Computed values

According to transition-state theory on rev-vdW-DF2//r2SCAN+rVV10, the reaction C12H28NSi* + H2O → SiMe2(nOct)(NMe2) + OH* at a full inhibitor layer of (dimethylamino)dimethyl(octyl)silane (bound by SiMe2(nOct)(NMe2) → SiC12H28N* + ½ H2; 1.3 per nm²) on Cu (111), bare (1.48 nm² supercell, gas pressure 10 Pa) (remark: r2SCAN+rVV10 missed its lab check on layers' densities and losses; crowded by its periodic images) has an activation energy of the reaction from the adsorbed state, from the local Arrhenius slope at 250 °C of 0.86 eV, a log10(k/s⁻¹) from the adsorbed state at 250 °C of 2.8, a log kb (base 10, backward reaction, s⁻¹) at 250 °C of 0.4 and a log10 of the reaction probability at 250 °C of -9.7.
According to transition-state theory on rev-vdW-DF2//r2SCAN+rVV10, the reaction O-H* + Ti(NMe2)4 → O-Ti(NMe2)3* + HNMe2 (Ti(NMe2)4 = tetrakis(dimethylamido)titanium) on OH-terminated disordered RuO2 layer on Ru(0001) at 3.8 OH/nm², modelling native ruthenium oxide (1.57 nm² supercell, gas pressure 10 Pa) (remark: this method missed its lab check on sticking probabilities; a structure isn't fully relaxed; includes a change of the surface's moments; includes a rearrangement of the surface; its electronic state is in doubt; one patch of a glass that a learned potential made) has an activation energy of the reaction from the adsorbed state, from the local Arrhenius slope at 250 °C of 0.35 eV and a log10(k/s⁻¹) from the adsorbed state at 250 °C of 9.0.
At the transition-state theory on optB88-vdW//r2SCAN+rVV10 level, the reaction Ru(tmm)(CO)3 → Ru(tmm)(CO)2* + CO (Ru(tmm)(CO)3 = tricarbonyl(trimethylenemethane)ruthenium) on chlorinated m-HfO2(-111) (2.3 terminal Cl/nm², 6.9 bridging Cl/nm²) (1.31 nm² supercell, gas pressure 10 Pa) (remark: r2SCAN+rVV10 missed its lab check on sticking probabilities; includes the strain of a crowded layer) shows an activation energy of the reaction from the adsorbed state, from the local Arrhenius slope at 250 °C of 1.75 eV, a log10(k/s⁻¹) from the adsorbed state at 250 °C of -2.8, a log kb (base 10, backward reaction, s⁻¹) at 250 °C of 7.9 and a log10 of the reaction probability at 250 °C of -14.8.
At the transition-state theory on optB88-vdW//r2SCAN+rVV10 level, the reaction MoO2Cl2 → MoO2Cl* + Cl* at a full inhibitor layer of (dimethylamino)trimethylsilane (bound by SiMe3(NMe2) → SiC5H14N* + ½ H2; 2.2 per nm²) on bare Ru(10-10) (0.92 nm² cell, gas at 10 Pa) (remark: not checked against measurements; its electronic state is in doubt; r2SCAN+rVV10's magnetism here may be an artefact; with estimated vibrations) shows an activation energy of the reaction from the adsorbed state, from the local Arrhenius slope at 400 °C of 0.21 eV, a log10(k/s⁻¹) from the adsorbed state at 400 °C of 11.7, a log kb (base 10, backward reaction, s⁻¹) at 400 °C of 11.0 and a log10 of the forward turnover frequency in s⁻¹ at 400 °C, neglecting the reverse reaction of 4.2.
At the transition-state theory on rev-vdW-DF2//r2SCAN+rVV10 level, the reaction [CH3O3S]* + Ru(tmm)(CO)3 → [CH3O3S]Ru(tmm)(CO)2* + CO (Ru(tmm)(CO)3 = tricarbonyl(trimethylenemethane)ruthenium) at a full inhibitor layer of methanesulfonic acid (bound by MeSO3H → CH3SO3* + ½ H2; 5.6 per nm²) on clean TiN (100) facet (1.78 nm² supercell, gas pressure 10 Pa) (remark: not checked against measurements; its electronic state is in doubt; with estimated vibrations) shows an activation energy of the reaction from the adsorbed state, from the local Arrhenius slope at 250 °C of 1.80 eV and a log10(k/s⁻¹) from the adsorbed state at 250 °C of -6.1.
According to transition-state theory on ωB97M-V//r2SCAN+rVV10, the reaction N-H* + Y(MeCp)3 → N-Y(MeCp)2* + MeCpH (Y(MeCp)3 = tris(methylcyclopentadienyl)yttrium) on NH2/NH-terminated amorphous Si3N4 (4.3 NH2/nm², 4.3 NH/nm²) (1.16 nm² supercell, gas pressure 10 Pa) (remark: r2SCAN+rVV10 missed its lab check on sticking probabilities; its edge-sharing tetrahedra may be unusually reactive; one patch of a glass that a learned potential made; the reference surface relaxed to a lower form; the slab has a lower form) has an activation energy of the reaction from the adsorbed state, from the local Arrhenius slope at 250 °C of 1.31 eV, a log10(k/s⁻¹) from the adsorbed state at 250 °C of 0.4, a log kb (base 10, backward reaction, s⁻¹) at 250 °C of 6.0 and a log10 of the reaction probability at 250 °C of -4.3.
At the transition-state theory on r2SCAN+rVV10 level, the reaction Mo(cht)(CO)3 → Mo(cht)(CO)2* + CO* (Mo(cht)(CO)3 = tricarbonyl(cycloheptatriene)molybdenum) at a full inhibitor layer of acetic acid (bound by AcOH → C2H3O* + O* + ½ H2; 3.9 per nm²) on Mo (110), bare (1.54 nm² supercell, gas pressure 10 Pa) (remark: not checked against measurements; a spectator ligand has slipped on or left its metal; from a constrained structure, not a true saddle; the top may be a constrained point on the way into the layer; with estimated vibrations) shows an activation energy of the reaction from the adsorbed state, from the local Arrhenius slope at 250 °C of 1.05 eV, a log10 of the forward prefactor in s⁻¹ at 250 °C, with the adsorbed state as the initial state of 9.7, a log10(k/s⁻¹) from the adsorbed state at 250 °C of -0.4 and a log10 of the forward turnover frequency in s⁻¹ at 250 °C, neglecting the reverse reaction of -7.3.
At the transition-state theory on ωB97M-V//r2SCAN+rVV10 level, the reaction C4H10O3P* + H2 → BuPO3H2 + H* at a full inhibitor layer of butylphosphonic acid (bound by BuPO3H2 + OH* → PC4H10O3* + H2O; 1.4 per nm²) on a-WO3 with 4.1 OH/nm² (W native oxide model) (1.46 nm² supercell, gas pressure 10 Pa) (remark: r2SCAN+rVV10 missed its lab check on layers' densities and losses; a lower path may exist; one patch of a glass that a learned potential made) shows an activation energy of the reaction from the adsorbed state, from the local Arrhenius slope at 250 °C of 2.45 eV, a log10(k/s⁻¹) from the adsorbed state at 250 °C of -13.1, a log kb (base 10, backward reaction, s⁻¹) at 250 °C of 1.6 and a log10 of the reaction probability at 250 °C of -26.2.
At the transition-state theory on optB88-vdW//r2SCAN+rVV10 level, the reaction N-H* + Hf(MeCp)2Me(OMe) → N-Hf(MeCp)2Me* + MeOH (Hf(MeCp)2Me(OMe) = methoxo(methyl)bis(methylcyclopentadienyl)hafnium) on α-cristobalite SiO2(101) slab terminated with NH2 at 4.9 groups/nm² (1.63 nm² supercell, gas pressure 10 Pa) (remark: r2SCAN+rVV10 missed its lab check on sticking probabilities; the slab has a lower form; the surface is metastable, as it has a lower form) shows an activation energy of the reaction from the adsorbed state, from the local Arrhenius slope at 250 °C of 1.20 eV, a log10(k/s⁻¹) from the adsorbed state at 250 °C of -1.6, a log kb (base 10, backward reaction, s⁻¹) at 250 °C of 12.9 and a log10 of the reaction probability at 250 °C of -10.1.
According to transition-state theory on rev-vdW-DF2//r2SCAN+rVV10, the reaction Mo(C6H6)2 → C12H11Mo* + H* (by C-H scission) at a full inhibitor layer of butanethiol (bound by BuSH → C4H9S* + ½ H2; 6.1 per nm²) on W (110), bare (1.48 nm² supercell, gas pressure 10 Pa) (remark: not checked against measurements; from a constrained structure, not a true saddle; the inhibitors move aside, over an unknown barrier; with estimated vibrations) has an activation energy of the reaction from the adsorbed state, from the local Arrhenius slope at 250 °C of 6.57 eV and a log10(k/s⁻¹) from the adsorbed state at 250 °C of -51.3.
According to transition-state theory on HSE06-D3(BJ)//r2SCAN+rVV10, the reaction RuEt(CO)2* + H2 → RuH(CO)2* + C2H6 on wurtzite CoO(0001) with 5.7 bridging OH per nm² (a model of cobalt's native oxide), carrying the product of O-H* + RuCpEt(CO)2 → O-RuEt(CO)2* + CpH (1.40 nm² supercell, gas pressure 10 Pa) (remark: not checked against measurements; a higher saddle may lie on the way) has an activation energy of the reaction from the adsorbed state, from the local Arrhenius slope at 250 °C of 0.49 eV, a log10(k/s⁻¹) from the adsorbed state at 250 °C of 5.8, a log kb (base 10, backward reaction, s⁻¹) at 250 °C of -1.7 and a log10 of the reaction probability at 250 °C of -6.8.
According to transition-state theory on rev-vdW-DF2//r2SCAN+rVV10, the reaction [C2H3O2]* + HfCl4 → Cl* + [C2H3O2]HfCl3* at a full inhibitor layer of acetic acid (bound by AcOH + OH* → C2H3O2* + H2O; 4.5 per nm²), less one molecule per cell, on hydroxylated monoclinic ZrO2(-111), with 4.5 bridging OH per nm² (1.33 nm² cell, gas at 10 Pa) (remark: not checked against measurements; a higher saddle may lie on the way; an unconfirmed saddle; with estimated vibrations) has an activation energy of the reaction from the adsorbed state, from the local Arrhenius slope at 250 °C of 0.31 eV, a log10(k/s⁻¹) from the adsorbed state at 250 °C of 10.1 and a log10 of the forward turnover frequency in s⁻¹ at 250 °C, neglecting the reverse reaction of 4.1.
According to transition-state theory on r2SCAN+rVV10, the reaction Si-H* + Ru(tmm)(CO)3 → Si-Ru(CO)3(tmm·H)* (Ru(tmm)(CO)3 = tricarbonyl(trimethylenemethane)ruthenium) at a full inhibitor layer of butanethiol (bound by BuSH + NH2* → C4H9S* + NH3; 3.4 per nm²), less one molecule per cell, on Si(100)-(2×1), with one NH2 and one H on each dimer, and every NH2 on the same side of the row (1.18 nm² cell, gas at 10 Pa) (remark: not checked against measurements; its electronic state is in doubt; with estimated vibrations) has an activation energy of the reaction from the adsorbed state, from the local Arrhenius slope at 250 °C of 1.68 eV, a log10 of the forward prefactor in s⁻¹ at 250 °C, with the adsorbed state as the initial state of 12.3, a log10(k/s⁻¹) from the adsorbed state at 250 °C of -3.9, a log kb (base 10, backward reaction, s⁻¹) at 250 °C of 0.9 and a log10 of the forward turnover frequency in s⁻¹ at 250 °C, neglecting the reverse reaction of -12.6.
At the transition-state theory on rev-vdW-DF2//r2SCAN+rVV10 level, the reaction Ru(tmm)(CO)3 → Ru(tmm)(CO)2* + CO* (Ru(tmm)(CO)3 = tricarbonyl(trimethylenemethane)ruthenium) at a full inhibitor layer of 3-hexyne (bound by hexyne → C6H9* + ½ H2; 3.0 per nm²), less one molecule per cell, on Pt (111), bare (1.67 nm² supercell, gas pressure 10 Pa) (remark: not checked against measurements; from a constrained structure, not a true saddle; the top may be a constrained point on the way into the layer; with estimated vibrations) shows an activation energy of the reaction from the adsorbed state, from the local Arrhenius slope at 250 °C of 0.10 eV, a log10(k/s⁻¹) from the adsorbed state at 250 °C of 12.6, a log kb (base 10, backward reaction, s⁻¹) at 250 °C of 3.0 and a log10 of the forward turnover frequency in s⁻¹ at 250 °C, neglecting the reverse reaction of -1.3.
At the transition-state theory on r2SCAN+rVV10 level, the reaction MoCl5 → MoCl4* + Cl* at a full inhibitor layer of butanethiol (bound by BuSH → C4H9S* + H*; 3.6 per nm²) on clean CoSi2(111) terminated by a Si-Co-Si trilayer (1.10 nm² supercell, gas pressure 10 Pa) (remark: not checked against measurements; each molecule is taken to wait as the bound ion; from a constrained structure, not a true saddle; the adsorbed precursor is ionized, so this holds only at about one per cell; with estimated vibrations) shows an activation energy of the reaction from the adsorbed state, from the local Arrhenius slope at 400 °C of 0.29 eV, a log10 of the forward prefactor in s⁻¹ at 400 °C, with the adsorbed state as the initial state of 11.2, a log10(k/s⁻¹) from the adsorbed state at 400 °C of 9.0 and a log10 of the forward turnover frequency in s⁻¹ at 400 °C, neglecting the reverse reaction of 4.1.
At the transition-state theory on rev-vdW-DF2//r2SCAN+rVV10 level, the reaction Hf(NEtMe)4 → Hf(NEtMe)3* + NEtMe* (Hf(NEtMe)4 = tetrakis(ethylmethylamido)hafnium) on non-crystalline Al2O3 with an areal fluorine density of 7.2 atoms nm⁻² (2.22 nm² supercell, gas pressure 10 Pa) (remark: this method missed its lab check on sticking probabilities; includes a rearrangement of the surface; one patch of a glass that a learned potential made; the slab has a lower form) shows an activation energy of the reaction from the adsorbed state, from the local Arrhenius slope at 250 °C of 0.82 eV and a log10(k/s⁻¹) from the adsorbed state at 250 °C of 4.7.
According to transition-state theory on r2SCAN+rVV10, the reaction O-H* + Ru(EtCp)2 → O-Ru(EtCp)* + EtCpH (Ru(EtCp)2 = bis(ethylcyclopentadienyl)ruthenium) on Si0.5Ge0.5(100) with OH on each dimer's Si and H on its Ge, on alternate sides of the row (1.22 nm² supercell, gas pressure 10 Pa) (remark: this method missed its lab check on sticking probabilities; one random arrangement of the alloy) has an activation energy of the reaction from the adsorbed state, from the local Arrhenius slope at 250 °C of 1.98 eV, a log10 of the forward prefactor in s⁻¹ at 250 °C, with the adsorbed state as the initial state of 11.6, a log10(k/s⁻¹) from the adsorbed state at 250 °C of -7.5, a log kb (base 10, backward reaction, s⁻¹) at 250 °C of 6.9 and a log10 of the reaction probability at 250 °C of -16.6.
At the transition-state theory on r2SCAN+rVV10 level, the reaction O-H* + HfCl4 → O-HfCl3* + HCl at a full inhibitor layer of (dimethylamino)trimethylsilane (bound by SiMe3(NMe2) + H* → SiC3H9* + C2H7N; 2.8 per nm²), less one molecule per cell, on hydroxylated (0001) face of hexagonal wurtzite ZnO with OH in bridging positions at 5.6 groups per nm² (1.44 nm² supercell, gas pressure 10 Pa) (remark: not checked against measurements; from a constrained structure, not a true saddle; the polar slab has an unscreened field; the products lie above the transition state; with estimated vibrations) shows an activation energy of the reaction from the adsorbed state, from the local Arrhenius slope at 250 °C of 0.88 eV, a log10 of the forward prefactor in s⁻¹ at 250 °C, with the adsorbed state as the initial state of 13.1, a log10(k/s⁻¹) from the adsorbed state at 250 °C of 4.7 and a log10 of the reaction probability at 250 °C of 0.0.
According to transition-state theory on r2SCAN+rVV10, the reaction Ru(chd)(C6H5)* + H2 → Ru(C6H5)(H2)* + chd (with the co-reactant's H-H bond parted) on Cu2O(100) with 5.6 bridging OH per nm² (a model of copper's native oxide), carrying the product of Ru(C6H6)(chd) → C12H13Ru* + H* (by C-H scission, and then H2O leaves to the gas, taking the surface's OH with it) (1.43 nm² supercell, gas pressure 10 Pa) (remark: not checked against measurements; a higher saddle may lie on the way; a lower path may exist; an unconfirmed saddle; the precursor's own reaction is doubtful; the saddle may be that of another motion; with estimated vibrations) has an activation energy of the reaction from the adsorbed state, from the local Arrhenius slope at 250 °C of 1.19 eV, a log10 of the forward prefactor in s⁻¹ at 250 °C, with the adsorbed state as the initial state of 12.2, a log10(k/s⁻¹) from the adsorbed state at 250 °C of 0.7, a log kb (base 10, backward reaction, s⁻¹) at 250 °C of 6.5 and a log10 of the reaction probability at 250 °C of -12.4.